the elementary step TaF4* + * → TaF3* + F* on TaSi2(10-12) with Si termination was studied in RPBE//rev-vdW-DF2 (remark: this method puts whole depositions too far uphill), where its ΔE_rxn (species adsorbed separately) equals 0.38 eV.

The reaction MoO2Cl2 → MoO2Cl2* (between the inhibitors) at a full inhibitor layer of (dimethylamino)trimethylsilane (bound by SiMe3(NMe2) → SiC5H14N* + ½ H2; 1.9 per nm²) on bare (0001) face of ruthenium (surface cell area 1.57 nm²) was studied in rev-vdW-DF2//r2SCAN+rVV10 (remark: not checked against measurements; the inhibitors move aside, over an unknown barrier), where its E(adsorbed products) − E(separated reactants) equals -2.13 eV.

Within LC-ωPBE-D3(BJ)/SMD//B3LYP-D4, Ga-As bond breaking by HBr(aq) in GaAs modeled as a Ga(OH)2(H2O)-AsH2 cluster (route starting with metal binding of the new group, in 1 M pre-associated etchant with 3 extra explicit solvent waters) (remark: this method missed its lab check; includes the metal's uptake of water; the metal may hold too few waters) is found to have a Gibbs free energy of the reactant complex relative to the separated reactants at 25 °C of -23.1 kJ/mol, a first transition-state free energy referenced to the reactants at infinite separation (gallium–bromine bond formation, 25 °C) of -9.4 kJ/mol, a Gibbs free energy of the first intermediate (bond intact, new non-water ligand on the metal) relative to the separated reactants at 25 °C of -46.8 kJ/mol, a G(TS2) − G(separated reactants) for H transfer at 25 °C of 18.5 kJ/mol, a G(INT2) − G(separated reactants) at 25 °C (bond intact, new non-aqua ligand on the metal) of -21.6 kJ/mol and a Gibbs free energy of the product complex relative to the separated reactants at 25 °C of -34.2 kJ/mol.

Au on Si's site next to interstitial H in diamond cubic Si (space group Fd-3m) (charge 0, spin 1, about Cs symmetry, nucleus: Si with 4 Si at 2.36 to 2.37 Å, 6.01 Å from the atom with the most spin, mean of 2 alike) was studied in HSE (remark: the ground state is unsure; the isotropic part lacks core polarization), where its ²⁹Si isotropic hyperfine coupling constant equals -10.6 MHz and its anisotropic HF interaction constant b for ²⁹Si (defined by A∥ = a + 2b) equals -2.23 MHz.

Within PBE0-D3(BJ)//ωB97X-D3(BJ), gaseous C2H2 (name: acetylene) is found to have a vertical ionization potential of 11.29 eV and an adiabatic ionization energy of 11.15 eV.

Tellurium-site fluorine (F_Te) in α-bismuth telluride (lattice site of multiplicity 3 and Wyckoff letter a, bonded to 6 Bi, bond lengths averaging 3.27 Å) was studied in r2SCAN+rVV10, where its minimum F–Bi interatomic distance in charge state +1 equals 2.50 Å, its F dopant offset from the lattice site at q = +1 equals 1.22 Å, its minimum F–Bi interatomic distance in charge state -1 equals 2.53 Å and its F dopant offset from the lattice site at q = -1 equals 1.34 Å.

a free-standing Hf0.5Zr0.5O2 slab (parent phase: monoclinic P21/c, orientation: (010), cation layers: 6) (layer-by-layer Hf/Zr alternation, 2 O-to-NH substitution(s) per surface in a 27 Å² cell) was studied in PBEsol on r2SCAN+rVV10 geometries (remark: not checked against measurements), where its surface energy per unit area (mean of both faces, relative to the crystal and free NH3 and H2O at 0 K) equals 2.55 J/m^2, its energy above the monoclinic bulk (space group P21/c), with NH3 and H2O referenced to the free molecules at 0 K equals 704.8 meV per cation and its total-energy change per substitution of NH for O on the bare film, with uptake of NH3 and release of H2O (negative when energetically favoured) equals 0.957 eV.

Within r2SCAN-D4//ωB97X-D3(BJ), gaseous GeH3(SiH3) (name: (silyl)germane) (remark: not checked against measurements; the ion is at best metastable) is found to have an adiabatic electron affinity (AEA) of -0.23 eV and a VDE (anion) of 1.02 eV.